First-principles data

FeRh5Ga4 in #123 / PBEsol / density of states within about 0.2 eV of the Fermi level: 0.471 states/eV per atom / spin polarisation near the Fermi level: -47.07 % / shear modulus (Hill average): 78.13 GPa / Young's modulus (Hill average): 209.0 GPa / elastic constant C11: 289.2 GPa / elastic constant C12: 174.1 GPa
InAl2NAs2 in #8, S on the N site, 1-in-6 replacement / MACE-MPA-0 (machine-learned potential) / substitution energy: -0.38 eV
copper diselenide, (10-10)-oriented film, thickness of about 10 Å, with substitution of the outermost Se by Te / HSE06 / work function: 4.89 eV
CoAs2O6(11-20) in #162, 4.8-Å-thick slab / r2SCAN (remark: not the ground state) / surface energy: 1.22 J/m²